Simulation summary

Crystal  Space group  measured  Functional  Result
tetragonal ZnAu2GeS4  P-4  -  r2SCAN  ρ 4.72 g/cm3; energy above the convex hull of competing phases 78 meV atom⁻¹; cohesive energy 3.36 eV per atom
Th3P4-type Nd3S4  -  density 5.91 g/cm³ (pycnometry)  r2SCAN+rVV10  ρ 5.94 g/cm3; energy above the convex hull of competing phases 28 meV atom⁻¹; electronic density of states at the Fermi level N(EF) 0.68 per eV per atom
orthorhombic Cu2TiSe3  Pmmn  -  r2SCAN+rVV10  ρ 5.34 g/cm3; energy above the convex hull of competing phases 28 meV atom⁻¹; cohesive energy 4.28 eV per atom
trigonal Ti9O2N4  P-3c1  -  r2SCAN  ρ 5.17 g/cm3; energy above the convex hull of competing phases 42 meV atom⁻¹; cohesive energy 6.31 eV per atom; electronic density of states at the Fermi level N(EF) 0.42 per eV per atom